Zn₃Pb₃SeTe₅ (Cm, monoclinic); MACE-MPA-0 (machine-learned potential) (remark: doubtful: it relaxed to a cell whose proportions differ from the given one's by over 8%); isotropic shear modulus μ (Hill approximation): 3.87 GPa; isotropic Young's modulus in the Voigt–Reuss–Hill (VRH) scheme: 10.41 GPa; Poisson's ratio (Voigt–Reuss–Hill average): 0.344; polycrystalline longitudinal sound velocity: 1.658 km/s; transverse elastic wave velocity in the polycrystal: 0.808 km/s; θD from the mean sound velocity: 82.00 K
Al₈PAs₅Sb₂ (R3m, rhombohedral), (11-20) in-plane biaxial strain of +1%; PET-OMat-S (machine-learned potential); volume: 25.1 A^3/atom
Ta₂CaBaO₆ (P4/mmm, tetragonal); r2SCAN; volumetric mass density: 7.960 g/cm³; average nearest-neighbor distance: 2.176 angstrom; a-axis length: 4.048 angstrom; c-axis length: 8.087 angstrom; average of the 12 shortest interatomic distances from the Ca site: 2.821 angstrom
TiCl₂ (Fmm2, orthorhombic), (010) in-plane biaxial strain of +0.5%; PBEsol+DMFT; largest paramagnetic-state d-shell local moment at long times: 0.043 Bohr magnetons; maximum instantaneous local moment of a d shell: 1.551 Bohr magnetons